{"formula": "β-Si3N4", "sg": "P63/m", "case": "interstitial As, in the growth that favours it most, with chemical potentials relative to the elements of 0 eV for As", "xc": "r²SCAN with HSE06 band edges", "remark": "a lower state may be missing; an unsure finite-size correction; not checked against measurements", "formation energy in the +3 charge state with the Fermi level at the valence band maximum [eV]": 1.50}
{"formula": "ordered Hf₀.₅Zr₀.₅O₂", "sg": "P1̄", "case": "In substituting for Hf, ordered phase of the alloy, optimal growth conditions for incorporation, chemical potentials of -2.98 eV (In) and -9.21 eV (Hf) relative to their elemental references", "xc": "r²SCAN with HSE06 band edges + a polaron self-interaction correction", "remark": "not checked against measurements", "formation energy in the 0 charge state with the Fermi level at the valence band maximum [eV]": 2.12}
{"formula": "α-aluminum(III) oxide", "sg": "R3̄c", "case": "Ar in an interstitial position, best-case growth conditions for incorporation, μ_Ar = 0 eV with the elemental standard state as zero", "xc": "r²SCAN with HSE06 band edges", "remark": "a lower state may be missing; the guest may have taken a host atom's site; not checked against measurements", "formation energy in the +2 charge state with the Fermi level at the valence band maximum [eV]": 7.59}
{"formula": "orthorhombic lead(II) zirconate", "case": "Mg substituting for Pb, on the 4g site with 4 O neighbours at a mean 2.50 Å, in the growth that favours it most, with chemical potentials relative to the elements of -4.85 eV for Mg and -1.39 eV for Pb", "xc": "r²SCAN with HSE06 band edges", "remark": "not checked against measurements", "formation energy in the 0 charge state with the Fermi level at the valence band maximum [eV]": 1.34, "formation energy in the -1 charge state with the Fermi level at the valence band maximum [eV]": 5.22, "formation energy in the -2 charge state with the Fermi level at the valence band maximum [eV]": 8.43, "formation energy with the Fermi level at midgap [eV]": 1.34}
{"formula": "rutile MgF2", "sg": "P42/mnm", "case": "Y on Mg's site, in the growth that favours it most, with chemical potentials relative to the elements of -0.69 eV for Y and 0 eV for Mg", "xc": "r²SCAN with HSE06 band edges", "remark": "not checked against measurements", "formation energy in the +1 charge state with the Fermi level at the valence band maximum [eV]": -5.88, "formation energy with the Fermi level at midgap [eV]": -1.15}
{"formula": "diamond (carbon)", "case": "Ce substitutional, optimal growth conditions for doping, Ce at -1.17 eV and C at 0.12 eV on a chemical-potential scale where the pure elements are 0", "xc": "r²SCAN with HSE06 band edges", "remark": "not converged with the cell's size; an unsure finite-size correction; not checked against measurements", "formation energy in the +2 charge state with the Fermi level at the valence band maximum [eV]": 16.46}
{"formula": "ZrSiO4", "sg": "I41/amd", "case": "Cl on O's site, in the growth that favours it most, with chemical potentials relative to the elements of -2.02 eV for Cl and -4.53 eV for O", "xc": "r²SCAN with HSE06 band edges", "remark": "not converged with the cell's size; not checked against measurements", "formation energy in the +1 charge state with the Fermi level at the valence band maximum [eV]": -1.17, "formation energy in the 0 charge state with the Fermi level at the valence band maximum [eV]": 4.13, "formation energy in the -1 charge state with the Fermi level at the valence band maximum [eV]": 8.84, "formation energy with the Fermi level at midgap [eV]": 2.06}
{"formula": "zinc-blende GeSi", "sg": "F-43m", "case": "interstitial Pd, in the growth that favours it most, with chemical potentials relative to the elements of -1.02 eV for Pd", "xc": "r²SCAN with HSE06 band edges", "remark": "a lower state may be missing; the defect may not keep this charge in a larger cell; not checked against measurements", "formation energy in the +2 charge state with the Fermi level at the valence band maximum [eV]": 2.31, "formation energy in the +1 charge state with the Fermi level at the valence band maximum [eV]": 2.10}